Computed values

Calculations on Mg3Ni2Cu (space group Cmmm) with PBEsol (remark: doubtful) yield an electronic density of states near the Fermi level (within about 0.2 eV) of 0.439 states/eV per atom.

With PBEsol, we obtain for CsRb3AuI2Cl (space group Pm) an isotropic shear modulus μ (Hill approximation) of 5.57 GPa, an E_Hill of 14.42 GPa, a highest Γ-point phonon frequency of the simulation cell of 104.6 cm⁻¹, an energy of mixing ΔE_mix (reference states: Rb4AuI2Cl and Cs4AuI2Cl, both in space group P2/m) of 2.159 meV per atom, a Poisson's ratio (Hill) of 0.294 and a longitudinal sound velocity v_l (polycrystalline) of 2.160 km/s.

Calculations on CrCo2Al (space group Fm-3m) (-1% biaxial strain in the (001) plane) with LDA yield a calculated energy band gap of 0.0 eV. When unstrained CrCo2Al (L2_1, Fm-3m) is measured, the band gap is 0 eV (metallic, no gap).

Calculations on FrKBr2 (space group R-3m) with PBEsol yield a calculated energy band gap of 3.9 eV.

Calculations on GaIn3As2BiSb (space group Cm) with r2SCAN yield an average distance from the In site to its 4 nearest neighbors of 2.754 Å.

Calculations on Cd2Nb2S7 (space group C2/m) with PBEsol yield an incompressibility of 27 GPa.

With PBEsol+D3, we obtain for Ba2AuP (space group R-3m) a volume of 34 Å^3/atom.

Calculations on Fe2Ge (space group P6_3/mmc) with HSE06 (remark: doubtful; without LO-TO splitting) yield a highest optical phonon frequency at Γ of 247 cm⁻¹.

With PBEsol, we obtain for MgCd4S2Se3 (space group R3m) a θ_D^el of 204.9 K.

Calculations on LaAuCo2 (space group R3m) with SevenNet-0 (machine-learned potential) yield a min. optical phonon freq. at Γ (imag. as negative) of 61.47 cm⁻¹.

Calculations on ScAsS2 (space group C2/c) with LAK yield an electronic density of states near the Fermi level (within about 0.2 eV) of 0.196 states/eV per atom.

Calculations on SnGeSTe (space group Pm) (+0.5% biaxial strain in the (100) plane) with PBEsol (remark: without LO-TO splitting) yield a highest optical phonon frequency at Γ of 215 cm⁻¹.

With r2SCAN, we obtain for Cd2Al2O5 (space group Ima2) a calculated smallest valence-to-conduction band gap at the same k-point of 1.626 eV.

With MACE-MPA-0 (machine-learned potential), we obtain for MgPb2SnSe4 (space group C2/m) (at 3 GPa) (remark: without LO-TO splitting) a highest optical phonon frequency at Γ of 201 cm⁻¹.

With PBEsol, we obtain for LuScO2 (space group R-3m) a C44 of 51.72 GPa, a Poisson's ratio (Hill) of 0.304, a longitudinal sound velocity v_l (polycrystalline) of 5.604 km/s, a speed of sound (shear waves, polycrystal) of 2.971 km/s and a θ_D^el of 395.5 K.

Calculations on Cs2WO2S2 (space group C2/c) (-1.5% biaxial strain in the (001) plane) with PET-OMat-S (machine-learned potential) yield a strain-induced change in total energy of 0.795 meV per atom and a direction-averaged in-plane stress σ_ip (positive for tension) of -0.273 GPa.

Calculations on Ba2WO5 (space group Pnma) (+3.6% uniaxial strain along [100]) with PBEsol yield a mean high-frequency relative permittivity of 4.559 and an orientationally averaged refractive index in the long-wavelength limit of 2.135.

With SevenNet-l3i5 (machine-learned potential), we obtain for Cr2PdNi3P3 (space group Amm2) a formation energy of -0.5 eV atom⁻¹.

With HSE06, we obtain for α-GeTe (space group R3m) (-1.6% biaxial strain in the (10-10) plane) a calculated smallest valence-to-conduction band gap at the same k-point of 0.950 eV.

With PBEsol, we obtain for Ca2HfNbSb4 (space group P2/m) a volume of 26 Å^3/atom.

With HSE06, we obtain for Pb5SnTe6 (space group C2/m) (+2.25% biaxial strain in the (100) plane) a volume of 35 Å^3/atom.

With G0W0+BSE, we obtain for NaLiHfF6 (space group P312) a binding energy E_bind of the lowest momentum-direct exciton of 3.590 eV, an energy of the lowest optically active exciton of 8.961 eV and a real part of the complex refractive index at 589 nm with excitonic effects of 1.478.

With r²SCAN+rVV10, we obtain for SrPbZn2O2S2 (space group P3m1) a calculated smallest valence-to-conduction band gap at the same k-point of 2.747 eV.

With r2SCAN, we obtain for Mn2FeGe (space group F-43m) (remark: without LO-TO splitting) a highest optical phonon frequency at Γ of 285 cm⁻¹.

Calculations on Sn2Pb2STe2Se (space group Pm) with rVV10 (remark: without LO-TO splitting) yield a highest optical phonon frequency at Γ of 237 cm⁻¹.

With HSE06, we obtain for Zr3MnO (space group Pm-3m) (-3% uniaxial strain along [110], other dimensions held) an electronic density of states near the Fermi level (within about 0.2 eV) of 0.514 states/eV per atom, a spin polarization near E_F of -34.71 %, a highest spin moment of any atom of 4.385 μB, a strain-induced change in total energy of 12.13 meV per atom and a σ_uniaxial (tensile > 0) of -7.575 GPa.

Calculations on LaLuTa2O8 (space group C2) with PBE0-1/3 yield a calculated smallest valence-to-conduction band gap at the same k-point of 7.471 eV.

Calculations on ZrTiMo2Si4 (space group Pm) with PET-MAD-S 1.6 (machine-learned potential) (remark: doubtful: it relaxed to a cell whose proportions differ from the given one's by over 8%) yield a volume of 15 Å^3/atom.

With HSE06, we obtain for NaBiZr2O6 (space group R3) a calculated smallest valence-to-conduction band gap at the same k-point of 4.593 eV.

With TM, we obtain for beta-Co2As2O7 (space group C2/m) (at 5 GPa) a net magnetic moment μ of 0.5 μB per atom.

With PBEsol, we obtain for Mg3Ge2CN6 (space group C2/m) a mean high-frequency relative permittivity of 5.479 and an orientationally averaged refractive index in the long-wavelength limit of 2.341.

Calculations on La2Rh (space group R-3m) (-0.8% biaxial strain in the (0001) plane) with HSE06 yield a calculated energy band gap of 0.0 eV.